hexagonal intermetallic LiMg₂(0001) surface in No. 194, 7.6 Å thick film by MEAM (force field) -> specific surface energy 0.72 J m-2
hexagonal BP in No. 194, two-dimensional (2D) nanosheet, number of layers: 1 by DFT-LDA -> energy of cleavage 0.18 J m-2
orthorhombic cadmium mercury sulfide CdHgS₂(100) surface in No. 29, 10.8 Å thick film by DFT (PBEsol) -> calculated band-gap energy 0.95 eV
rhombohedral Li₁₆Nb₂N₈O in No. 148, neutral missing lithium atom (next to 5 Li, 3 N and 1 O), 27-atom supercell, referenced to the pure elements by MACE-MPA-0 (machine-learned potential) -> ΔEf 1.34 eV
vanadium rhenium sulfide VReS₄, two-dimensional (2D) nanosheet by MS2 -> ionization potential 5.77 eV
monoclinic GeSi₂N₄(010) surface in No. 11, 4.4 Å thick film by DFT (PBE) (remark: doubtful: it includes the strain energy of another functional's geometry) -> specific surface energy 2.51 J m-2
orthorhombic hafnium zirconium titanium oxide HfZr₂TiO₈ in No. 35, neutral missing oxygen atom (site 2 of 4), 24-atom supercell by r2SCAN meta-GGA -> mean outward displacement of first-shell atoms from the defect site -0.050 Å, maximum host-atom displacement 0.173 Å
Hf3CN2 in P-3m1, B substituting for N, 5.56% B by DFT (PBEsol) -> average DOS within approximately ±0.4 eV of the Fermi level 0.246 states/eV per atom
MgRuSn4 in I4/mcm, Ag substituting for Mg, 1 in 4 by DFT (PBE) -> average DOS within approximately ±0.4 eV of the Fermi level 0.241 states/eV per atom
tetragonal intermetallic RhCuAl₄(100) surface in No. 97, 8.9 Å thick film by DFT (PBE) (remark: doubtful: it includes the strain energy of another functional's geometry) -> specific surface energy 1.51 J m-2
trigonal intermetallic Co₃Ni₂Cu in No. 164, iron replacing cobalt (next to 9 Co and 3 Ni), Fe doping level: 16.7% by WC -> average DOS within approximately ±0.4 eV of the Fermi level 1.028 states/eV per atom, electron spin polarization in an energy window around EF -56.62 %, total spin moment per cell 12.91 μB, max. atomic spin moment ms 2.530 μB
W3MoSSe7 in P3m1, neutral Se vacancy (site 4 of 7), 36-atom cell by GFN1-xTB (tight binding) -> calculated max. energy gap near EF 0.587 eV, calculated energy gap between occupied and unoccupied states 0.587 eV